Computed values

Compound & Symmetry & Case & Theory & Remark & Result \\
\hline
CuAgCd4Ga2Se8 & Pm & - & hybrid DFT (HSE06) & - & average bond length from Ag to its 4 closest atoms 2.659 Å; average bond length from Cu to its 4 closest atoms 2.495 Å \\
CsOsNO3 & Pnma & (010)-oriented surface, film 10.9 angstroms in thickness & DFT (PBEsol) & - & ionisation energy 6.88 eV \\
CuAl4 & R-3m & (10-11) surface, 7.3 Å film & DFT (PBEsol) & - & work function φ 4.25 eV \\
BaSn2Ge2 & I4/mmm & calcium-for-barium substitution (Ca_Ba), 1/5 substitution & optB88-vdW & doubtful: it includes the strain energy of another functional's geometry & substitution energy E_sub 0.99 eV \\
Ag5Sn2 & P-1 & Au substituting for Ag (next to 8 Ag and 4 Sn), 1 in 20 & PET-OMat-S (machine-learned potential) & - & substitution energy E_sub -0.18 eV \\
Ti4Al3 & P63/m & (0001)-oriented surface, film 11.2 angstroms in thickness & hybrid DFT (HSE06) & - & N(E) within ~0.2 eV of EF 0.553 states/eV per atom \\
CaAu8Al4 & C2/m & indium-for-aluminum substitution (In_Al), 1/8 substitution & MS1 & - & N(E) within ~0.4 eV of EF 0.309 states/eV per atom \\
YRh2Zn3 & P6/mmm & Ag substituting for Rh, 1 in 12 & WC & - & N(E) within ~0.4 eV of EF 0.588 states/eV per atom \\